Computed values

HSE06 gives Bi2 Ca1 O9 Ta2 [Cmc21] a calculated minimum direct energy gap of 4.22 eV, a mass density of 8.46 g/cc and a decomposition energy (negative if stable) of -19 meV per atom.
r2SCAN predicts that In1 Mg2 N4 Sb1 [Pmn21] has a hydrogenic donor binding energy of 28.5 meV, an effective donor Bohr radius a_D of 26.6 Å and a static relative permittivity ε_r screening a point charge of 9.5.
r2SCAN+U gives V6O11 [P-1] a shear modulus μ of 97 GPa and a Young modulus of 251 GPa.
r2SCAN+rVV10 predicts that Mg1 S1 Se1 Zn1 [Pna21] has a shear modulus μ of 23 GPa and a Young modulus of 63 GPa.
r2SCAN gives O3 Rb1 [P21] a shear modulus μ of 9 GPa and a Young modulus of 23 GPa.
HSE06+D3 gives As4 Cd1 Ga2 Si1 [I-42m] an average volume per atom of 22.5 Å3/atom.
r2SCAN gives Ge15 Nb1 O56 Sc16 [R-3m] a mass density of 5.19 g/cc, a decomposition energy (negative if stable) of 24 meV per atom and an atomization energy per atom of 6.06 eV per atom.
r2SCAN gives Sc8N5 [R-3m] an average volume per atom of 14.6 Å3/atom.
r2SCAN+rVV10 gives As2 Sn2 Te5 [P-3m1] a bulk modulus of 40 GPa.
OFR2 gives Pt5 V1 [Cmmm] a formation enthalpy of -0.36 eV per atom.
r2SCAN+rVV10 gives Y10CoAl3 [P63/mmc] (remark: the magnetic order is undecided) a net spin moment of 0.09 μ_B/atom.
r2SCAN+rVV10 predicts that Hf1 O3 Pb1 [Amm2] has a net spin moment of 0.00 μ_B/atom.
PBE0 gives Mg8Sc15TiO32 [R-3m] a mass density of 3.57 g/cc and a decomposition energy (negative if stable) of 36 meV per atom.
r2SCAN predicts that the V_N⁰ defect in Hf1 N2 Y1 [R-3m] (nitrogen-rich environment) has a formation energy E_f of 3.82 eV.
r2SCAN gives Fe4 Ir1 [I4/m] a formation enthalpy of -0.14 eV per atom.
G0W0 from r2SCAN predicts that Y2SiO4(CO3) [P-1] has a calculated difference between the direct and fundamental G0W0 band gaps without excitonic effects of 0.00 eV.